Crystal  Case  Functional  Remark  C 1s BE (vs. E<sub>vac</sub> of the adsorbate-free surface, one-point calibration to experiment) [eV]
(101) surface of α-cristobalite SiO<sub>2</sub> with a single-silanol density of 4.9 nm⁻²  C atom (bonded to 3 H and C; one of 6 alike) of intact adsorbed Al(iBu)3, adsorbate coverage of 0.61 per nm²  HSE06 ΔSCF on r2SCAN+rVV10 geometries  its lab check passed, but had no case like this  289.54